{"formula": "MoNiP2(10-14) surface", "sg": "P6_3/mmc", "case": "P termination above P and Mo2Ni2", "xc": "r2SCAN meta-GGA", "surface energy γ [J/m2]": 1.61}